Compound & Symmetry & Theory & Remark & Result \\
\hline
InP/GaSb on InAs0.5P0.5(001) & - & HSE06 + SOC & - & conduction band lineup (GaSb measured from InP) 0.530 eV; valence band lineup (InP measured from GaSb) -1.04 eV; theoretical band gap of InP 1.20 eV; theoretical band gap of GaSb 0.688 eV \\
rubidium fluoride (100) on AlInP$_{2}$(001) [zincblende (100)] & - & r2SCAN+rVV10 with HSE06 band edges & - & valence band lineup (RbF measured from AlInP$_{2}$) -4.16 eV; conduction band lineup (RbF measured from AlInP$_{2}$) 1.40 eV \\
a-SiO$_{2}$/(B,Ba)O$_{x}$/a-HfO$_{2}$ (B:Ba = 75:25 in the interlayer) & - & r²SCAN & a learned potential made the glass & Vth change -0.662 V; thickness gain 2.47 Å; (E − E$_{crystalline}$ oxide) per cation -0.534 eV \\
P-1 Nb2Se9(010) on C2/m AlNbO4(001) & - & r2SCAN+rVV10 & - & work of separation (WoS) 0.419 J/m^2; shortest interatomic distance across the interface 1.90 Å; interfacial dipole shift 1.44 eV \\
aluminum tetraoxycarbide (110)/rhombohedral indium monoselenide (0001) stack & - & r2SCAN+rVV10 & - & work of separation (WoS) 0.266 J/m^2; shortest interatomic distance across the interface 2.68 Å; interfacial dipole shift 0.486 eV \\
baddeleyite-structured hafnium oxide (111)/lead(001) interface & - & r2SCAN+rVV10 & this method failed a lab check: a work of adhesion's change between two substrates & interfacial cleavage energy 0.380 J/m^2; work of adhesion (limited to the metal's work of cohesion) 0.385 J/m^2; Young's contact angle 100 degrees \\
I4/mmm TiGa3(101) on R-3c MgCO3(10-14) & - & r2SCAN+rVV10 with HSE06 band edges & this method failed a lab check: a barrier's change between two metals on one substrate & Φ$_{Bn}$ 2.52 eV; Φ$_{Bp}$ 4.63 eV \\
cubic TiN (100)/rhombohedral RbLaS2 (10-14) stack & - & r2SCAN+rVV10 & - & shortest interatomic distance across the interface 2.61 Å; interfacial dipole shift 0.328 eV \\
zirconium silicate (110) on selenium dioxide (100) & - & r2SCAN+rVV10 with HSE06 band edges & - & valence band lineup (ZrSiO$_{4}$ measured from SeO$_{2}$) 0.462 eV; conduction band lineup (ZrSiO$_{4}$ measured from SeO$_{2}$) 1.93 eV \\
antimony trioxide (100)/iron(110) interface & - & r2SCAN+rVV10 & - & interface spacing 2.11 Å \\
R-3m RbHoO2(0001) on P63/mmc BN(0001) & - & r2SCAN+rVV10 & - & work of separation (WoS) 0.190 J/m^2; shortest interatomic distance across the interface 3.68 Å; interfacial dipole shift -0.0539 eV \\
Nb3Ti on amorphous HfO2 & - & r²SCAN & a learned potential made the glass; this method failed a lab check: effective work function on HfO₂ & effective gate work function φ$_{m}$,eff 3.77 eV \\
InGaO$_{3}$(0001) on lanthanum gallate (110) & - & r2SCAN+rVV10 with HSE06 band edges & - & valence band lineup (InGaO$_{3}$ measured from LaGaO$_{3}$) -1.72 eV; conduction band lineup (InGaO$_{3}$ measured from LaGaO$_{3}$) -3.92 eV \\
Hf$_{2}$BN & Cmcm & r²SCAN & - & enthalpy of formation -1.3 eV atom⁻¹ \\
nickel arsenide (10$\bar{1}$0)/Bi$_{2}$TeO$_{5}$(100) stack & - & r2SCAN+rVV10 & - & shortest interatomic distance across the interface 1.87 Å; interfacial dipole shift 1.05 eV \\
alumina with a NbSb overlayer & - & r²SCAN & a learned potential made the glass; this method failed a lab check: effective work function on HfO₂ & effective gate work function φ$_{m}$,eff 4.49 eV \\
silica(100) [I$\bar{4}$2d] on scandium fluoride (110) & - & r2SCAN+rVV10 with HSE06 band edges & - & valence band lineup (SiO$_{2}$ measured from ScF$_{3}$) 1.60 eV; conduction band lineup (SiO$_{2}$ measured from ScF$_{3}$) 0.634 eV \\
argon(111)/lutetium niobate (110) stack, fit 3 & - & r2SCAN+rVV10 & - & work of separation (WoS) 0.218 J/m^2; shortest interatomic distance across the interface 2.99 Å; interfacial dipole shift -0.364 eV \\
OsAl$_{2}$(110)/gallium arsenide (110) stack, fit 3 & - & r2SCAN+rVV10 & - & work of separation (WoS) 1.77 J/m^2; shortest interatomic distance across the interface 2.47 Å; interfacial dipole shift -0.0543 eV \\
P4/nmm PrOBr(001) on Fd-3m Ge(100) & - & r2SCAN+rVV10 & - & work of separation (WoS) 0.323 J/m^2; shortest interatomic distance across the interface 3.62 Å; interfacial dipole shift 0.567 eV \\
Pnnm Bi2O2S(110) on Fd-3m Ge(100), fit 3 & - & r2SCAN+rVV10 with HSE06 band edges & - & valence band lineup (Bi$_{2}$O$_{2}$S measured from Ge) -1.84 eV; conduction band lineup (Bi$_{2}$O$_{2}$S measured from Ge) -1.18 eV \\
iridium oxide (110) deposited on barium oxide (100) & - & r2SCAN+rVV10 with HSE06 band edges & this method failed a lab check: a barrier's change between two metals on one substrate & Φ$_{Bn}$ 1.63 eV; Φ$_{Bp}$ 1.59 eV \\
tantalum hemicarbide (0001) deposited on potassium cuprate(III) (110) & - & r2SCAN+rVV10 with HSE06 band edges & this method failed a lab check: a barrier's change between two metals on one substrate & Φ$_{Bn}$ 0.490 eV; Φ$_{Bp}$ 2.45 eV \\
GeI2 on WSe2 & - & HSE06 with r2SCAN's spin-orbit shift & - & theoretical band gap of WSe$_{2}$ 1.72 eV; theoretical band gap of GeI$_{2}$ 2.66 eV \\
platinum(II) sulfide (101)/tin telluride (100) stack & - & r2SCAN+rVV10 & - & work of separation (WoS) 0.897 J/m^2; shortest interatomic distance across the interface 2.62 Å; interfacial dipole shift 0.982 eV \\
P63/mmc NiSb(10-11) on I-42m Ag2ZnSnS4(110) & - & r2SCAN+rVV10 & - & shortest interatomic distance across the interface 2.19 Å; interfacial dipole shift -1.34 eV \\
indium monoselenide/platinum diselenide bilayer & - & r2SCAN+rVV10 & - & areal binding energy 12.9 meV/Å^2; interlayer separation 3.47 Å; dipole-induced potential step at the interface -0.0111 eV \\
YZn(111)/copper(111) stack & - & r2SCAN+rVV10 & - & work of separation (WoS) 2.90 J/m^2; shortest interatomic distance across the interface 2.44 Å; CPD -1.16 eV \\
AgLaOS(001) on tungsten diselenide (0001) & - & r2SCAN+rVV10 with HSE06 band edges & - & valence band lineup (AgLaOS measured from WSe$_{2}$) 0.697 eV; conduction band lineup (AgLaOS measured from WSe$_{2}$) 1.68 eV \\
zinc tin arsenide (110)/tetragonal barium titanate (110) stack & - & r2SCAN+rVV10 & - & work of separation (WoS) 1.06 J/m^2; shortest interatomic distance across the interface 2.03 Å; interfacial dipole shift 1.38 eV \\
Ti$_{3}$Se$_{4}$(10$\bar{1}$0)/arsenic telluride (001) stack & - & r2SCAN+rVV10 & this method failed a lab check: work of separation & work of separation (WoS) 0.990 J/m^2 \\
Si$_{0.5625}$Ge$_{0.3125}$Sn$_{0.125}$/germanium heterostructure (substrate: Si$_{0.5}$Ge$_{0.5}$(001)) & - & HSE06 + SOC & - & conduction band lineup (Ge measured from Si$_{0.5625}$Ge$_{0.3125}$Sn$_{0.125}$) 0.280 eV; valence band lineup (Si$_{0.5625}$Ge$_{0.3125}$Sn$_{0.125}$ measured from Ge) -0.296 eV; theoretical band gap of Si$_{0.5625}$Ge$_{0.3125}$Sn$_{0.125}$ 0.697 eV; theoretical band gap of Ge 0.681 eV \\